Computed values

When Mn₃O₁₈Te₃Y₂ (space group R3̄c) is calculated with r²SCAN+rVV10, the shear modulus G is 62 GPa and the modulus of elasticity is 161 GPa. We ran DFT (r2SCAN) on Cd₂Rh₃Sc₂ (space group I4/mmm) and found that its shear modulus G is 50 GPa and its modulus of elasticity is 132 GPa. We ran r²SCAN+rVV10 on Ta7W (space group Im-3m) and found that its shear modulus G is 69 GPa and its modulus of elasticity is 188 GPa. When GaGe₅NaNi₃₄Zn₂₃ (space group Amm2) is calculated with DFT (r2SCAN), the shear modulus G is 45 GPa and the modulus of elasticity is 124 GPa.